First-principles data

According to r2SCAN+rVV10, TlDyI₃Br in Pc, no. 7 has an E_f of -1.4 eV/atom.